DFT results

rhombohedral Na3Cr3GeO8 (R-3m, no. 166) | r2SCAN+U | Weiss temperature θW -135 K
trigonal CoN2F2 (P-3m1, no. 164) | r2SCAN+rVV10 | Weiss temperature θW -9.8 K
rhombohedral K3Na3VI8 (R-3m, no. 166) | r2SCAN+U+rVV10 | Weiss temperature θW -1.2 K
cubic LiIn2CrF6 (Fm-3m, no. 225) | r2SCAN+U | Weiss temperature θW -1.3 K
hexagonal Y3Sc3IrSi2 (P-62m, no. 189) | r2SCAN | Weiss temperature θW 75 K
Mn3TeO8 (C2/m) | r2SCAN+U+rVV10 | Weiss temperature θW 7.8 K
triclinic Ba2MgFe2B2P4O18 (P-1, no. 2) | r2SCAN+U | Weiss temperature θW -4.3 K
rhombohedral Rb2UTa3O12 (R-3m, no. 166) | r2SCAN | Weiss temperature θW 14 K